{"compound": "beta-yttrium disilicate", "space_group": "C2/m, #12", "system": "Hf-for-Y substitution, 1 in 6", "method": "r2SCAN", "remark": "doubtful", "substitution energy [eV]": 2.9}
{"compound": "Sn4S3Se2Te3", "space_group": "P3m1", "system": "neutral Se vacancy (site 2 of 2), 36-atom cell, from the pure elements", "method": "LDA", "remark": "doubtful: it includes the strain energy of another functional's geometry", "defect formation energy [eV]": 0.6}
{"compound": "monoclinic Cu3AgCd2Sn2Se8", "space_group": "C2, #5", "method": "PET-OMat-S (machine-learned potential)", "transverse speed of sound in a polycrystal [km/s]": 1.784, "elastic Debye temperature [K]": 201.0}
{"compound": "orthorhombic SrMgAgAl2", "space_group": "Imm2, #44", "system": "(010) facet, 9.0 Å film", "method": "r2SCAN+D3(BJ)-ATM", "remark": "doubtful", "density of states within about 0.2 eV of the Fermi level [states/eV per atom]": 0.607}
{"compound": "Mn2Cr3FeO8", "space_group": "R-3m", "system": "neutral Fe-on-Cr antisite, 28-atom cell", "method": "HSE06", "calculated widest gap near the Fermi level [eV]": 2.132, "calculated gap between filled and empty levels [eV]": 2.132, "net spin moment of the cell [μB]": 10, "largest spin moment on one atom [μB]": 4.167}
{"compound": "triclinic Cs2RbKCd4Sb2As2", "space_group": "P1, #1", "method": "r2SCAN", "energy of mixing from CsRbCd2SbAs and CsKCd2SbAs in the P1 structure [meV/atom]": -0.494}
{"compound": "monoclinic KSn2Se4", "space_group": "Cm, #8", "method": "PBEsol", "volume [Å³ per atom]": 32}
{"compound": "monoclinic InAl2Sb3", "space_group": "Pm, #6", "system": "neutral missing Al atom (site 3 of 4), 24-atom cell, from the pure elements", "method": "PET-OMat-S+D3(BJ) (machine-learned potential)", "defect formation energy [eV]": 2.1}
{"compound": "monoclinic Fe2CoPtNi8", "space_group": "P2/m, #10", "system": "Mn-for-Fe substitution, 1 in 4", "method": "HSE06", "density of states within about 0.4 eV of the Fermi level [states/eV per atom]": 0.301, "spin polarisation near the Fermi level [%]": -37.17, "net spin moment of the cell [μB]": 31.55, "largest spin moment on one atom [μB]": 3.860}
{"compound": "monoclinic RbNaCuP", "space_group": "P2_1/m, #11", "method": "HSE06", "calculated band gap [eV]": 1.6}
{"compound": "tetragonal WMo2Cr", "space_group": "P4/mmm, #123", "system": "Nb-for-Mo substitution, 1 in 16", "method": "MACE-MPA-0 (machine-learned potential)", "substitution energy [eV]": -0.3}
{"compound": "rhombohedral ZrPd4Al3", "space_group": "R-3m, #166", "method": "PBEsol", "energy of formation [eV per atom]": -0.8}